{"formula": "substrate-free ZrO2 film with a thickness of 2 cation layers, cut parallel to the (100) plane of the polar Pca21 crystal", "case": "polar axis c, in-plane lattice relaxed, with areas as cut, bare", "xc": "one-shot HSE06 on r²SCAN+rVV10 orbitals and geometries", "remark": "not checked against measurements; the film left that phase as it relaxed, and what it became depends on the search; the k-mesh can miss a band edge", "average ionization potential of the two surfaces [eV]": 9.37, "Eea averaged over the two sides [eV]": 3.03, "calculated Eg (counting any surface states) [eV]": 6.3}
{"formula": "free-standing Hf0.5Zr0.5O2 slab (parent phase: monoclinic P21/c, orientation: (111), cation layers: 5)", "case": "Hf and Zr in alternate planes, with 1 H2O taken up on each face per 49 Å² cell", "xc": "one-shot HSE06 on r²SCAN+rVV10 orbitals and geometries", "remark": "this method missed its lab check; sensitive to the arrangement of H; the k-mesh can miss a band edge", "bulk-referenced IP of the surface with the higher vacuum energy [eV]": 7.83, "ionisation energy I from bulk Ev at the face with lower E_vac [eV]": 7.81}
{"formula": "freestanding (001)-oriented tetragonal HfO2 (P42/nmc) thin film with a thickness of 8 cation layers", "case": "indexed on a 3.6 × 3.6 × 5.2 Å cell, with 2 × (O replaced by 2 F) on each face per 25 Å² cell", "xc": "r²SCAN+rVV10", "remark": "not checked against measurements; the film left that phase as it relaxed, and what it became depends on the search; the k-mesh can miss a band edge", "average ionization potential of the two surfaces [eV]": 8.61, "Eea averaged over the two sides [eV]": 3.50, "calculated Eg (counting any surface states) [eV]": 5.1}